{"compound": "K6B2AsP3", "space_group": "No. 1", "method": "r2SCAN", "volume [Å³/atom]": 29.5}
{"compound": "Ru2Ga3", "space_group": "No. 139", "system": "in the unit cell of Ru2Al3", "method": "r2SCAN", "density of states within about 0.2 eV of the Fermi level [states/eV per atom]": 0.378, "Drude plasma energy (mean over directions) [eV]": 4.465, "Drude plasma energy (in the basal plane) [eV]": 4.837, "Drude plasma energy (along c) [eV]": 3.611, "resistivity times mean free path, ρλ (mean over directions) [10⁻¹⁶ Ω m²]": 14.14, "resistivity times mean free path, ρλ (in the basal plane) [10⁻¹⁶ Ω m²]": 12.34}
{"compound": "CsGeFBr2", "space_group": "No. 11", "method": "WC", "formation energy [eV/atom]": -1.64}
{"compound": "In6AsSb5", "space_group": "No. 25", "method": "PET-MAD-S 1.6 (machine-learned potential)", "elastic Debye temperature [K]": 200.4}
{"compound": "LiReO4", "space_group": "No. 82", "method": "DD-r²SCANH", "calculated band gap [eV]": 8.77}
{"compound": "Mg3ZnO4", "space_group": "No. 65", "system": "+3.6% (001) biaxial strain, out-of-plane dimension fixed", "method": "HSE06", "calculated band gap [eV]": 4.58}
{"compound": "PdSbAs", "space_group": "Pmn21", "method": "r²SCAN+SOC", "density of states within about 0.2 eV of the Fermi level [states/eV per atom]": 0.367}
{"compound": "Li2SrSiS4", "space_group": "No. 121", "method": "TASK", "hole mass (harmonic mean over directions) [m_e]": 0.838}